Calculated properties

We ran r2SCAN+rVV10 on iridium(IV) sulfide (space group P-1) and found that its plasma frequency ωp is 0.26 eV, its Fermi velocity vF (rms) is 1.69 ×10⁵ m/s, its minimum plasma energy ħω_p is 0.16 eV and its max. plasma freq. is 0.31 eV.

We ran DFT (r2SCAN) on Sn5In7Ba (space group Imm2) and found that its plasma frequency ωp is 4.39 eV, its Fermi velocity vF (rms) is 6.75 ×10⁵ m/s, its ρ0 × λ is 19.0 ×10⁻¹⁶ Ω m², its minimum plasma energy ħω_p is 3.85 eV, its max. plasma freq. is 4.81 eV and its resistivity–mean free path product along the best axis is 16.3 ×10⁻¹⁶ Ω m².

We ran DFT (r2SCAN) on CaHgSn (space group P63mc) and found that its plasma frequency ωp is 1.57 eV, its Fermi velocity vF (rms) is 4.51 ×10⁵ m/s, its ρ0 × λ is 101 ×10⁻¹⁶ Ω m², its minimum plasma energy ħω_p is 1.12 eV, its max. plasma freq. is 1.76 eV and its resistivity–mean free path product along the best axis is 83.5 ×10⁻¹⁶ Ω m².

We ran DFT (r2SCAN) on Zr5Ge2Te (space group I4/mcm) and found that its plasma frequency ωp is 2.48 eV, its Fermi velocity vF (rms) is 2.87 ×10⁵ m/s, its ρ0 × λ is 25.0 ×10⁻¹⁶ Ω m², its minimum plasma energy ħω_p is 2.20 eV, its max. plasma freq. is 2.60 eV and its resistivity–mean free path product along the best axis is 23.2 ×10⁻¹⁶ Ω m².

We ran DFT (r2SCAN) on Ni2AuZn3 (space group P4/mmm) and found that its plasma frequency ωp is 6.35 eV, its Fermi velocity vF (rms) is 7.64 ×10⁵ m/s, its ρ0 × λ is 10.2 ×10⁻¹⁶ Ω m², its minimum plasma energy ħω_p is 6.01 eV, its max. plasma freq. is 6.97 eV and its resistivity–mean free path product along the best axis is 9.65 ×10⁻¹⁶ Ω m².

When C16H8Br4I3S12 (space group P-1) is calculated with r2SCAN+rVV10, the plasma frequency ωp is 0.73 eV, the Fermi velocity vF (rms) is 1.68 ×10⁵ m/s, the ρ0 × λ is 162 ×10⁻¹⁶ Ω m², the minimum plasma energy ħω_p is 0.06 eV, the max. plasma freq. is 1.19 eV and the resistivity–mean free path product along the best axis is 63.5 ×10⁻¹⁶ Ω m².

We ran DFT (r2SCAN) on Pd5Ti (space group Cmmm) and found that its plasma frequency ωp is 4.05 eV, its Fermi velocity vF (rms) is 4.50 ×10⁵ m/s, its ρ0 × λ is 15.1 ×10⁻¹⁶ Ω m², its minimum plasma energy ħω_p is 3.69 eV, its max. plasma freq. is 4.26 eV and its resistivity–mean free path product along the best axis is 14.0 ×10⁻¹⁶ Ω m².

When SnCu2Pd6 (space group C2/m) is calculated with DFT (r2SCAN), the plasma frequency ωp is 4.30 eV, the Fermi velocity vF (rms) is 5.13 ×10⁵ m/s, the ρ0 × λ is 15.3 ×10⁻¹⁶ Ω m², the minimum plasma energy ħω_p is 3.67 eV, the max. plasma freq. is 5.16 eV and the resistivity–mean free path product along the best axis is 11.0 ×10⁻¹⁶ Ω m².

We ran DFT (r2SCAN) on Am4Cm6O19 (space group Cm) and found that its plasma frequency ωp is 0.82 eV, its Fermi velocity vF (rms) is 1.07 ×10⁵ m/s, its ρ0 × λ is 87.0 ×10⁻¹⁶ Ω m², its minimum plasma energy ħω_p is 0.43 eV, its max. plasma freq. is 0.99 eV and its resistivity–mean free path product along the best axis is 65.4 ×10⁻¹⁶ Ω m².

We ran DFT (r2SCAN) on Ca2Cu4GaGe3 (space group P-4m2) and found that its plasma frequency ωp is 5.77 eV, its Fermi velocity vF (rms) is 7.71 ×10⁵ m/s, its ρ0 × λ is 11.6 ×10⁻¹⁶ Ω m², its minimum plasma energy ħω_p is 5.19 eV, its max. plasma freq. is 6.04 eV and its resistivity–mean free path product along the best axis is 10.4 ×10⁻¹⁶ Ω m².

When BiMn2Te (space group P-6m2) is calculated with DFT (r2SCAN), the plasma frequency ωp is 2.49 eV, the Fermi velocity vF (rms) is 4.70 ×10⁵ m/s, the ρ0 × λ is 41.8 ×10⁻¹⁶ Ω m², the minimum plasma energy ħω_p is 1.29 eV, the max. plasma freq. is 2.90 eV and the resistivity–mean free path product along the best axis is 31.2 ×10⁻¹⁶ Ω m².

We ran DFT (r2SCAN) on Sn3Rh4YSr2 (space group P-4m2) and found that its plasma frequency ωp is 2.84 eV, its Fermi velocity vF (rms) is 3.87 ×10⁵ m/s, its ρ0 × λ is 24.1 ×10⁻¹⁶ Ω m², its minimum plasma energy ħω_p is 2.12 eV, its max. plasma freq. is 3.14 eV and its resistivity–mean free path product along the best axis is 19.6 ×10⁻¹⁶ Ω m².

When Rb3Pd2O6 (space group R-3) is calculated with DFT (r2SCAN), the plasma frequency ωp is 0.84 eV, the Fermi velocity vF (rms) is 1.44 ×10⁵ m/s, the ρ0 × λ is 110 ×10⁻¹⁶ Ω m², the minimum plasma energy ħω_p is 0.15 eV, the max. plasma freq. is 1.43 eV and the resistivity–mean free path product along the best axis is 38.1 ×10⁻¹⁶ Ω m².

We ran DFT (r2SCAN) on InAgBa2 (space group P21/m) and found that its plasma frequency ωp is 1.03 eV, its Fermi velocity vF (rms) is 2.85 ×10⁵ m/s, its ρ0 × λ is 154 ×10⁻¹⁶ Ω m², its minimum plasma energy ħω_p is 0.59 eV, its max. plasma freq. is 1.42 eV and its resistivity–mean free path product along the best axis is 89.1 ×10⁻¹⁶ Ω m².

We ran DFT (r2SCAN) on Cu2IrMg4 (space group R-3m) and found that its plasma frequency ωp is 5.45 eV, its Fermi velocity vF (rms) is 6.88 ×10⁵ m/s, its ρ0 × λ is 11.8 ×10⁻¹⁶ Ω m², its minimum plasma energy ħω_p is 4.74 eV, its max. plasma freq. is 5.77 eV and its resistivity–mean free path product along the best axis is 10.8 ×10⁻¹⁶ Ω m².

We ran DFT (r2SCAN) on Pd15Mg4Sb (space group P4/mmm) and found that its plasma frequency ωp is 3.85 eV, its Fermi velocity vF (rms) is 3.41 ×10⁵ m/s, its ρ0 × λ is 14.4 ×10⁻¹⁶ Ω m², its minimum plasma energy ħω_p is 3.53 eV, its max. plasma freq. is 4.00 eV and its resistivity–mean free path product along the best axis is 13.2 ×10⁻¹⁶ Ω m².